Simulation summary

When an O atom (bonded to 1 In and 2 Ga at 1.85 to 2.18 Å) in low-density a-InGaZnO₄ (ρ = 5.24 g/cm³) (sample 5, generated by quenching, no defect introduced) is calculated with DFT-r2SCAN (remark: such values missed their lab check; a learned potential made the glass; the sign means little, as η is near 1), the ¹⁷O quadrupolar coupling constant C_Q is 5.12 MHz and the η_Q is 0.95.